[r²SCAN] amorphous In-Ga-Zn-O (In:Ga:Zn = 1:3:6), Zn atom (neighbours O at 1.95, 1.97, 1.99 and 2.05 Å; nearest metal Zn at 3.03 Å; 4.53 Å from the defect) at an O vacancy (charge +1; the missing O was bonded to 2 Ga and 2 Zn; nearest metals Ga at 1.8 Å, Zn at 1.9 Å, Ga at 2.4 Å, Zn at 2.4 Å and Ga at 3.5 Å) (remark: a learned potential made the glass; this form is never the stable one in HSE06): net s spin on the atom (in its PAW sphere) = 0.002 electrons, net p spin on the atom (in its PAW sphere) = 0.001 electrons, net d spin on the atom (in its PAW sphere) = 0.002 electrons
[DD-r2SCAN] A-type lanthana, Zn atom occupying a La lattice site, N↑ − N↓ equivalent to 0 μB at q = -1 and 1 μB at q = -2 (remark: one charge is never the lowest (negative U); one vibration describes it poorly; from an extrapolated curve; such values missed their lab check): Huang Rhys factor (charge -2, from the geometry of charge -1) = 52
[HSE06 (partly with r2SCAN force constants) + T-matrix and Boltzmann transport] β-gallium(III) oxide (C2/m, #12), As atom occupying a Ga lattice site, octahedral Ga position, charge q = 0, isotropic average (remark: the same calculation in r2SCAN missed its lab check): threshold defect concentration (lowering the lattice thermal conductivity at 300 K by 10%) = 9.3e+19 cm⁻³
[RPBE//rev-vdW-DF2] SiF3N(CH3)2* dissociation to SiF2N(CH3)2* + F* on Si-terminated IrSi(011) (cell axes ordered b < a < c) (remark: the saddle is mainly another motion than the bond's breaking): energy of the transition state relative to the gas-phase reactant = 0.43 eV
[r²SCAN] copper (Fm-3m, #225), P in an interstitial position (remark: not checked against measurements; a host atom left its site as it relaxed; may not be converged with the cell's size): formation energy relative to that of P's most stable site = 2.27 eV
[rev-vdW-DF2] transition state for H diffusion into Al/Ni-terminated NiAl(110), θ_H = 1.4 atoms/nm², between the lowest surface minimum and the lowest subsurface minimum at depth ≤ 2.15 Å: vibrational frequency of H in the fixed host (lower of two modes across the path) = 1174 cm⁻¹, vibrational frequency of H in the fixed host (higher of two modes across the path) = 1340 cm⁻¹
[r2SCAN-D4//PBE0-D3(BJ)] the gas-phase reaction PbH4 → PbH3 + H: bond dissociation enthalpy at 298 K = 267.9 kJ/mol
[ωB97M-V//ωB97X-D3(BJ)] the gas-phase dissociation In(OAc)3⁺ (rearranged) → In(OAc)2 + OAc⁺ (rearranged) (remark: not checked against measurements): dissociation energy at 0 K = 2.21 eV
[r2SCAN+rVV10] otherwise hydrogen-terminated Si(001) 2x1 surface, reaction Ge2H6(g) → GeH3* + GeH3* (dissociative adsorption) at the two atoms of one dimer (bare Ge and bare Ge), lateral cell area of 2.36 nm²: zero-point correction to the activation barrier (from the adsorbed state) = 0.02 eV, zero-point correction to the transition-state energy (relative to the separated reactants) = 0.03 eV, zero-point correction to the adsorption energy before reaction = 0.01 eV, zero-point correction to the reaction energy (from the separated reactants to the product) = 0.03 eV
[RPBE//r2SCAN+rVV10] Re(0001) + 1.0 Cl nm⁻² (terrace), etch step *ReCl2 + *Cl → ReCl3(g) (the Re is an adatom, and takes Cl from the terrace), A = 1.05 nm² per surface cell (remark: not checked against measurements; a higher saddle may lie on the way): activation barrier = 0.85 eV, reverse barrier (from the adsorbed products) = -0.08 eV
[ωB97M-V/SMD//B3LYP-D4] NH3-promoted aqueous-phase hydrolysis of the Si-O linkage in the SiF3-OSiH3 cluster representing SiO2, explicit solvation by 3 further H2O, 1 mol dm⁻³ etchant, by an associative mechanism (remark: this method missed its lab check): gas-phase electronic part of the Gibbs energy barrier at 25 °C = 105.7 kJ/mol, continuum solvation part of the Gibbs energy barrier at 25 °C = -44.5 kJ/mol, zero-point part of the Gibbs energy barrier at 25 °C = -9.7 kJ/mol, thermal enthalpy part of the Gibbs energy barrier at 25 °C = -7.0 kJ/mol, entropic (-TΔS) part of the Gibbs energy barrier at 25 °C = 15.3 kJ/mol
[r²SCAN] zirconium disilicide (Cmcm, #63), Zr self-interstitial (remark: this method missed its lab check on diffusion in compounds; a lower path may exist): migration barrier (along a) = 0.66 eV, activation energy of diffusion, formation plus migration (along a, stoichiometric crystal at 300 °C) = 6.92 eV, saddle-point energy relative to the unreconstructed defect (along a) = 0.66 eV, migration barrier (along b) = 4.32 eV, activation energy of diffusion, formation plus migration (along b, stoichiometric crystal at 300 °C) = 10.58 eV, saddle-point energy relative to the unreconstructed defect (along b) = 4.32 eV